PET-OMat-S (machine-learned potential) predicts that VTa2C3 in Immm, orthorhombic has an atomic volume of 10.6 Å^3/atom. PBEsol gives ScBP2 in Amm2, orthorhombic (at 12 GPa) a first-shell B bond distance (max.) of 1.949 Å and a relative volume change of -11.99 %.